DFT results

- cubic K2SnBr6 (space group Fm-3m): r2SCAN+rVV10 E_above_hull 16 meV/atom, cohesive energy 2.92 eV/atom, crystallographic density Dx 3.89 g cm⁻³, energy of formation including the spin-orbit interaction -1.343 eV/atom; vs experimental value: K2SnBr6 (phase not stated): density 3.783 g/cm³, formation enthalpy -1218 kJ/mol (298 K)
- Ba3AgZn (space group C2/m): DFT-r2SCAN D(EF) 0.87 per eV per atom
- NaMnTiS3 (space group P-1): DFT-r2SCAN atomic volume 19.8 Å³/atom
- C5H6O2S3Se (space group P21/c): r2SCAN+rVV10 mean Bader atomic volume of carbon 9.0 Å^3, mean Bader atomic volume of hydrogen 5.8 Å^3, mean Bader atomic volume of oxygen 17.9 Å^3, mean Bader atomic volume of selenium 34.0 Å^3, mean Bader atomic volume of sulfur 17.9 Å^3
- CaBiInBr6 (space group P-31c): r2SCAN+rVV10 hole effective mass mh* in the (001) plane 1.1 mₑ, hole effective mass along the c axis 1.2 mₑ
- Rb2U3O8(SeO3)2 (space group P-1): DFT-r2SCAN rubidium 4p occupation number per atom 6.0, occupied Rb 4p band center relative to the valence band maximum -8.71 eV, uranium 6d occupation number per atom 1.7, occupied U 6d band center relative to the valence band maximum -3.35 eV, uranium 5f occupation number per atom 2.6, occupied U 5f band center relative to the valence band maximum -1.87 eV
- Ba3IrIn2 (space group C2/c): DFT-r2SCAN mean Bader atomic volume of barium 33.9 Å^3, mean Bader atomic volume of iridium 39.3 Å^3, mean Bader atomic volume of indium 42.5 Å^3
- C8H12F6N3P (space group P-1): r2SCAN+SOC valence-band spin splitting 0.00 meV, VB spin-splitting coefficient α 0.00 eV Å, spin-orbit-induced spin splitting in the conduction band 0.00 meV, conduction band spin splitting parameter αc 0.00 eV Å
- Li4GaBr5 (space group P3m1): r2SCAN+SOC valence-band spin splitting 110 meV, spin-orbit-induced spin splitting in the conduction band 6 meV, conduction band spin splitting parameter αc 0.13 eV Å
- Hf3Cu2Zn9 (space group Immm): DFT-r2SCAN nearest-neighbour Zn–Zn distance 2.42 Å, Cu–Zn nearest-neighbor distance 2.48 Å, Hf–Cu nearest-neighbor distance 2.81 Å, Hf–Zn nearest-neighbor distance 2.91 Å
- CaAgNiF6 (space group C2/c): r2SCAN+U 11 component of the elastic stiffness tensor in Voigt notation 122 GPa, 12 component of the elastic stiffness tensor in Voigt notation 73.3 GPa, 13 component of the elastic stiffness tensor in Voigt notation 59.0 GPa, 22 component of the elastic stiffness tensor in Voigt notation 114 GPa, 23 component of the elastic stiffness tensor in Voigt notation 54.2 GPa, 33 component of the elastic stiffness tensor in Voigt notation 61.8 GPa
- Hf2N2S (space group P-3m1): DFT-r2SCAN pressure coefficient of the band gap dE_g/dP 0.7 meV/GPa, computed V(dE_g/dV) -0.13 eV, computed rate of change of the minimum vertical gap with the natural logarithm of volume -0.90 eV, bulk modulus under hydrostatic loading 177 GPa